PBEsol gives CoNi3Te4O4 (I4mm) a density of states within about 0.4 eV of the Fermi energy of 0.717 states/eV per atom, a spin polarization near the Fermi level of 0.54 % and a maximum local spin moment of 0.626 μ_B.